First-principles data

With HSE06 hybrid DFT, we obtain for P on Si's site next to interstitial C in 4H-SiC (space group P63mc) (4H polytype, charge 0, spin 1/2, on the hexagonal site of Si, about Cs symmetry, nucleus: C with 4 Si at 1.85 to 1.89 Å, 3.76 Å from the atom with the most spin, mean of 2 alike) a smallest-magnitude principal value of the ¹³C hyperfine tensor of 20.3 MHz, a middle principal component of the carbon-13 HFC tensor (ordered by magnitude) of 20.4 MHz, a principal ¹³C hyperfine coupling constant of largest magnitude of 26.8 MHz and a core-polarization contribution to the ¹³C isotropic hyperfine coupling constant of -1.71 MHz.
Calculations on an ordered monolayer of the thiol C12H23F3S (R-SH → RS* + ½ H2, R = 12,12,12-trifluorododecyl) on bare W(110) with r2SCAN+rVV10 on rev-vdW-DF2 geometries (remark: not checked against measurements; a small difference, which magnifies errors) yield an energy change per molecule added on taking the packing density from 3.54 to 4.04 per nm² (negative if energy is released) of -3.4 eV and an energy change per molecule added on taking the packing density from 4.04 to 4.72 per nm² (negative if energy is released) of -3.7 eV.
With DD-RSH-CAM, we obtain for interstitial Fe in MgO (space group Fm-3m) (remark: a lower state may be missing; this method missed its lab check on levels) a zero-phonon line energy E_ZPL for capture of a hole by the defect with charge +1 of 5.62 eV, a lattice reorganization energy λ (h⁺ capture, initial q = +1) of 1.65 eV, a ⟨ħω⟩ (h⁺ capture, initial q = +1) of 62 meV, a HR factor S, lower limit (h⁺ capture, charge state +1) of 26.5, a classical barrier for nonradiative hole capture in charge state +1 of 2.39 eV and a peak photon energy emitted if hole capture by the +1 charge state is radiative of 3.97 eV.
With r2SCAN meta-GGA, we obtain for a Ga atom (bonded to 4 O at 1.85 to 1.88 Å) in amorphous InGaZnO_x (In/Ga/Zn molar ratio 5/1/6) (defect-free quenched configuration #3) (remark: such values missed their lab check; a learned potential made the glass) a ⁷¹Ga quadrupolar coupling constant C_Q of -11.0 MHz and an EFG tensor asymmetry of 0.23.